Calculated properties

bare W(110), C atom (in C5H7O2; bonded to H and 2 C, and to W of the surface) of the adsorbed product of the step Cu(acac)2 → Cu(acac)* + acac*, coverage 0.88 per nm² / PBEsol ΔSCF on r2SCAN+rVV10 geometries (remark: its lab check passed, but had no case like this; the product may have lower forms) / core-level C 1s binding energy (from the Fermi level, calibrated to one measured line) 284.32 eV
bare (0001)-oriented ruthenium surface, C atom (bonded to 3 H and C; one of 8 alike) of intact adsorbed Hf(NEt2)4, adsorbed at an areal density of 0.63/nm² / RPBE ΔSCF on r2SCAN+rVV10 geometries (remark: its lab check passed, but had no case like this) / core-level C 1s binding energy (from the Fermi level, calibrated to one measured line) 284.67 eV